| formula | space group | theory | ε_inf |
|---|---|---|---|
| magnesium indium selenide MgIn2Se4 | I-4 | r²SCAN | 5.98 |